When α-MgH2 (P42/mnm) is calculated with r²SCANh, the formation energy per atom is -0.27 eV per atom. Experiment gives it a formation enthalpy of -75.3 kJ/mol (rutile).
When CrRhSn2 (P-3m1) is calculated with r2SCAN, the mass density is 7.92 g/cc, the energy relative to competing phases is 147 meV per atom, the atomization energy per atom is 4.02 eV per atom and the Fermi-level density of states is 0.46 per eV per atom.
When TlAgPb2Te2 (P3m1) is calculated with r²SCAN+rVV10, the mass density is 7.39 g/cc, the energy relative to competing phases is 325 meV per atom, the atomization energy per atom is 2.80 eV per atom and the Fermi-level density of states is 0.14 per eV per atom.
When F8MoTi (Cmmm) is calculated with r²SCAN+U+rVV10, the site magnetic moment (max.) is 1.03 μB, the magnetization is 0.00 T and the FM stabilisation energy against the most favourable competing order is -4.7 meV per magnetic atom.
When MgN3Re (C2/c) is calculated with r2SCAN, the mass density is 3.79 g/cc and the atomization energy per atom is 4.95 eV per atom.
When CuFe2Zr (R3m) is calculated with r2SCAN, the mass density is 7.75 g/cc and the Fermi-level density of states is 0.639 per eV per atom.
When BiFO (I-4) is calculated with r2SCAN, the mass density is 7.12 g/cc and the energy relative to competing phases is 131 meV per atom. In the lab, BiFO (zavaritskite, P4/nmm) shows a density of 9 g/cm³ (measured specific gravity).
We ran r²SCAN+rVV10 on ScTeI (Pmmn) and found that its magnetic moment per atom is 0.00 μB/atom.